1. Fe₅Ge [P3̄m1]: LDA total magnetic moment per atom 1.58 μ_B/atom
2. Nb₁₁Ti [Cmmm], [100] axis strained uniaxially by -2%: r²SCAN density of states within about 0.4 eV of the Fermi energy 1.397 states/eV per atom
3. Ta₂Si₅C₇ [R3m], in the unit cell of Ti₂Si₅C₇: r²SCAN density of states within about 0.4 eV of the Fermi energy 0.197 states/eV per atom
4. cubic Sn₂Bi₂O₇, +2% biaxial (110) strain at constant perpendicular cell length: GGA-PBEsol (remark: doubtful) hole effective mass mh* harmonically averaged over directions 3.370 mₑ
5. PN₂Br₅ [P1]: r²SCAN+D3(BJ) formation enthalpy -0.41 eV per atom
6. Ni₂IrV₂Si₄ [P3m1], [0001] axis strained uniaxially by +2%: GGA-PBEsol density of states within about 0.2 eV of the Fermi energy 0.575 states/eV per atom, degree of spin polarisation around EF 35.47 %, largest on-site spin moment 0.590 Bohr magnetons, energy relative to the unstrained structure 3.380 meV/atom, tension-positive uniaxial stress 3.807 GPa
7. Sc₂Sr₂O₅ [P4/mmm], under biaxial strain of -2.25% in the (100) plane: HSE calculated lowest direct band-gap energy E_dir 3.602 eV, energy relative to the unstrained structure 5.478 meV/atom, average in-plane normal stress (+ tensile, − compressive) -3.100 GPa
8. CsYbBr3 [Pm-3m]: WC polycrystalline longitudinal sound velocity 2.929 km s⁻¹, transverse elastic wave velocity in the polycrystal 1.568 km s⁻¹, Debye temperature from elastic constants 157.4 K
9. Mg₂Ag₃F₇ [I4/mmm], 16 GPa: HSE06+BSE binding energy of the first direct exciton 1.079 eV, reflectance R at λ = 589 nm 6.244 %, index of refraction n for 589 nm light 1.666
10. SnO [Pmn2₁]: RS-DDH calculated band gap Eg 2.16 eV [expt.: SnO (P4/nmm): band gap = 0.7 eV (indirect, optical absorption)]
11. C₇H₆P₂ [P2₁]: LDA (remark: doubtful) hole effective mass mh* harmonically averaged over directions 4.699 mₑ
12. C₁₄H₂₀CuF₁₂N₂O₂ [P2/c]: r²SCAN+D3(BJ) (remark: without LO-TO splitting) highest optical phonon frequency at Γ 3465 cm^-1
13. SiO₂ [P6₃22], [0001] axis strained uniaxially by -1.6%: RS-DDH calculated band gap Eg 9.94 eV [expt.: unstrained SiO2 (phase not stated): band gap = 8.8 eV]
14. MnMoWV [P4₂/mmc]: GGA-PBEsol cell volume per atom 13.6 A^3/atom
15. SrPbCl6 [R-3]: r²SCAN bulk modulus 9 GPa
16. PtPdFe₂Te₈ [C2/m]: r²SCAN density of states within about 0.4 eV of the Fermi energy 0.457 states/eV per atom, degree of spin polarisation around EF -24.77 %, largest on-site spin moment 1.404 Bohr magnetons